{"compound": "amorphous InGaZnO4 of low density (5.24 g/cm³)", "system": "O atom (bonded to 2 In and 2 Zn; 2.60 Å from the defect) at interstitial H (charge -1; as H on metal; nearest metals Ga at 1.6 Å, Zn at 2.4 Å, Zn at 2.4 Å, Zn at 2.8 Å and In at 3.0 Å)", "method": "r²SCAN", "remark": "such values missed their lab check; a learned potential made the glass; usually not the lowest form at this charge", "¹⁷O C_Q [MHz]": 1.57, "asymmetry parameter η of the electric field gradient tensor": 0.38}